* regular Al atom (as a self-trapping site) near the interface of amorphous Al2O3 on amorphous InGaZn4O7, 2.2 Å into the amorphous Al2O3 from interface 2, at a site bonded to 4 O, Fermi level at the VBM of amorphous InGaZn4O7: HISS (remark: one site in one model; not checked against measurements) charge-state 0 formation energy measured from the as-built neutral site 0.00 eV